r2SCAN+D3(BJ) run on BaBiF6 (C2/m, #12), in the CaBiF6 lattice finished: calculated band gap = 0.00 eV
HSE06 run on CeAu2Ga2 (I4/mmm, #139) finished: calculated band gap = 0.00 eV